Computed values

## polar orthorhombic (Pca2_1) HfO2, La on 6.25% of cation sites, compensating O vacancies on 1.56% of O sites, uncompensated O vacancies on 1.56% of O sites, unstressed, a single quasi-random Hf30La2O62 supercell, uniform P reversal in which polar and spacer layers trade places
DFT-r2SCAN results
remark: not checked against measurements; an electronic state is unsure
energy of the reversed state relative to the start, with the dopants left in place: 25.5 meV per formula unit
spontaneous polarization (half the charge switched along c): 42.1 μC/cm²

## polar orthorhombic (Pca2_1) ZrO2, La on 6.25% of cation sites, compensating O vacancies on 1.56% of O sites, uncompensated O vacancies on 3.12% of O sites, unstressed, a single quasi-random Zr30La2O61 supercell, uniform P reversal in which polar and spacer layers trade places
DFT-PBEsol results
remark: not checked against measurements; an electronic state is unsure
energy of the reversed state relative to the start, with the dopants left in place: 25.3 meV per formula unit
spontaneous polarization (half the charge switched along c): 48.5 μC/cm²

## polar orthorhombic (Pca21) HfO2 with Sc on 3.12% of the cation sites and P on 3.12% of the cation sites, stress-free, one quasi-random Hf30ScPO64 cell, uniform polarization reversal with the polar and spacer layers swapping roles
DFT-PBEsol results
remark: not checked against measurements
energy of the reversed state relative to the start, with the dopants left in place: -3.2 meV per formula unit
spontaneous polarization (half the charge switched along c): 49.0 μC/cm²

## HfO2 (polar orthorhombic, No. 29) doped with Y and Ta on 6.25% and 6.25% of the cation sites respectively, ε = +2% (biaxial), (001) film, Hf28Y2Ta2O64 SQS supercell, uniform P reversal along the tetragonal-mediated path
DFT-PBEsol results
remark: not checked against measurements; the tetragonal structure is no minimum here, so the path may pass by others
energy of the reversed state relative to the start, with the dopants left in place: -3.4 meV per formula unit
spontaneous polarization (half the charge switched along c): 46.2 μC/cm²

## O-deficient orthorhombic Pca2_1 ZrO2 with uncompensated vacancies on 3.12% of the O sites, (001) film, biaxial strain of +2%, Zr32O62 cell, uniform switching where the spacer layers take over the polar role and vice versa
DFT-PBEsol results
remark: not checked against measurements; an electronic state is unsure
energy of the reversed state relative to the start, with the dopants left in place: 16.8 meV per formula unit
spontaneous polarization (half the charge switched along c): 48.6 μC/cm²